DFT results

Q: What does r²SCAN+rVV10 give for CdZnO2 (space group Pna21)?
A: The formation energy per atom is -1.43 eV atom⁻¹.